Computed values

Compound, Symmetry, System, Theory, Remark, Calculated band gap Eg [eV]
MnCl3 (manganese chloride), P3212, "2D sheet, 2 layers", r2SCAN+rVV10, not the ground state, 0.52
MgZnTe2, R3m, "(11-20) surface, 11.0 Å film", HSE06@PBE, -, 2.74
In2As3Sc3N8, Pm, -, SCAN, -, 0.75
Al5P2As3, I-4m2, -, HSE06 hybrid DFT, -, 2.10
GaAlNP, R3m, "(11-20) facet, 10.3 Å film", DFT-LDA, doubtful: the gap is so narrow that the bands may be crossed or inverted, 0.12
SnGe4SeTe4, R3m, "(11-20) facet, 4.2 Å film", GGA-PBEsol, -, 0.53
Ba2AgAuBi2 intermetallic, P-6m2, -, GGA-PBEsol, -, 0.00
HfThSi2O8, I-4m2, "(100) facet, 3.4 Å film", HSE06 hybrid DFT, -, 5.20